DFT results

DFT-HSE06 run on Cs2InPb4 [I422] finished: calculated band-gap energy = 0.99 eV
DFT-r2SCAN run on monoclinic Sr5Cr3Os3O17 [Cm] finished: calculated band-gap energy = 0.00 eV
r2SCAN+U run on trigonal Mn2VCl6 [P-31m] finished: calculated band-gap energy = 2.79 eV
DFT-r2SCAN run on Ba2BeP2 [Ibam] finished: calculated band-gap energy = 0.80 eV
DFT-HSE06 run on monoclinic Mo5Te7Se3 [Cm] finished: calculated band-gap energy = 1.27 eV
DFT-HSE06 run on CsSbBr6 [C2/c] finished: calculated band-gap energy = 2.05 eV
DFT-HSE06 run on orthorhombic LiCrTcO4 [Imm2] finished: calculated band-gap energy = 3.05 eV
r2SCAN+D4 run on Li2Se [P63mc] finished: calculated band-gap energy = 3.64 eV